We ran optPBE-vdW on Sn2HfTe6 (C2/m, no. 12) (with the lattice vectors of Sn2TiTe6) and found that its average DOS within approximately ±0.2 eV of the Fermi level is 0.660 states/eV per atom.
When Pb2MnTeO6 (Fm-3m) (on the lattice of Ba2MnTeO6) is calculated with SCAN, the net magnetization is 0.50 μB per atom.
When ZnTe (F-43m) (+1.5% uniaxial strain along [111]) is calculated with GGA-PBEsol, the strain energy E_s is 1.551 meV atom⁻¹ and the uniaxial stress (tension positive) is 1.192 GPa.
We ran r2SCAN+rVV10 on ordered ZrSSe0.5Te0.5 (P3m1, no. 156) and found that its average volume per atom is 25.5 Å3/atom.
When Sn2HfO4 (P42/mbc, no. 135) is calculated with r²SCAN, the frequency of the lowest Γ-point optical mode (negative values denote imaginary frequencies) is 51.53 cm^-1.
We ran HSE on SrCa2Al (P4/mmm, no. 123) (remark: without LO-TO splitting) and found that its highest phonon wavenumber at q = 0 (without LO–TO splitting) is 202 cm^-1.
When B11 TiAu (P4/nmm) (+2.4% uniaxial strain along [001], other dimensions held) is calculated with r2SCAN+SOC, the average DOS within approximately ±0.2 eV of the Fermi level is 0.511 states/eV per atom, the mean Fermi velocity ⟨v_F⟩ is 4.345 10⁵ m/s, the strain energy E_s is 6.275 meV atom⁻¹ and the uniaxial stress (tension positive) is 4.797 GPa.
When NaLi2LaBi2 (P-3m1, no. 164) is calculated with PET-OMat-S (machine-learned potential), the frequency of the lowest Γ-point optical mode (negative values denote imaginary frequencies) is 62.39 cm^-1, the lattice thermal conductivity at room temperature, averaged over x, y and z is 2.223 W m⁻¹ K⁻¹, the κ_L (⊥ c, 300 K) is 2.532 W m⁻¹ K⁻¹, the c-axis κ_lat at room temperature is 1.605 W m⁻¹ K⁻¹ and the orientation-averaged phonon thermal conductivity at room temperature for isotopically pure material is 2.234 W m⁻¹ K⁻¹.
We ran LDA on NbMo5 (Cmmm) (on the lattice of VMo5) and found that its average DOS within approximately ±0.2 eV of the Fermi level is 0.527 states/eV per atom.
We ran HSE on LaYCu2O4 (P-3m1, no. 164) (1/1 superlattice) and found that its average volume per atom is 16.7 Å3/atom.
We ran r2SCAN+D3(BJ) on TaNbCSe2 (C2/m, no. 12) and found that its average volume per atom is 17.3 Å3/atom.
We ran PET-OMat-S (machine-learned potential) on SnMoGe2 (Pmc21, no. 26) (with the lattice vectors of SnPbGe2) and found that its frequency of the lowest Γ-point optical mode (negative values denote imaginary frequencies) is 40.55 cm^-1.
We ran HSE on Sc4TiVNi6 (C2/m, no. 12) and found that its calculated band gap is 0.00 eV.
When ZrPtAg (I4mm, no. 107) is calculated with MACE-MPA-0 (machine-learned potential), the arithmetic mean of the Voigt and Reuss shear moduli is 58.69 GPa, the polycrystalline Young's modulus (Hill) is 154.9 GPa, the second-order elastic constant C11 is 182.0 GPa, the second-order elastic constant C12 is 135.5 GPa, the second-order elastic constant C13 is 98.96 GPa and the second-order elastic constant C33 is 261.3 GPa.
When NbZrGe2As2 (P4mm, no. 99) is calculated with r²SCAN, the second-order elastic constant C33 is 286.2 GPa, the second-order elastic constant C44 is 58.01 GPa, the ν_VRH is 0.241, the v_L (polycrystal) is 5.717 km/s, the shear sound speed (polycrystalline) is 3.340 km/s and the Debye temperature (elastic) is 421.3 K.
When CdHgZn2S4 (I-4) is calculated with r2SCAN0, the calculated band gap is 2.96 eV.